Simulation summary

Formula  Space group  Method  Result  observed
cubic WSn  P213  r²SCAN  D_calc 13.61 g/cm3; E_hull (compound itself excluded from the hull) 624 meV/atom; cohesive energy per atom 4.99 eV per atom; density of states at the Fermi level 0.75 per eV per atom  -
cubic Ca4Sb3  I-43d  r2SCAN+rVV10  D_calc 4.17 g/cm3; E_hull (compound itself excluded from the hull) 25 meV/atom; cohesive energy per atom 3.65 eV per atom; density of states at the Fermi level 0.74 per eV per atom  -
rhombohedral Ba2CuGa  R3m  r2SCAN+rVV10  D_calc 4.47 g/cm3; E_hull (compound itself excluded from the hull) 26 meV/atom; cohesive energy per atom 3.14 eV per atom; density of states at the Fermi level 0.73 per eV per atom  -
orthorhombic MgSiN2  Pna21  r²SCAN  D_calc 3.15 g/cm3; E_hull (compound itself excluded from the hull) -215 meV/atom; cohesive energy per atom 5.36 eV per atom  density 3.12 g/cm³ (X-ray density, X-ray powder diffraction)